Calculations on CaLu2Se4 (No. 141) with r²SCAN+rVV10 yield a calculated energy gap of 2.10 eV.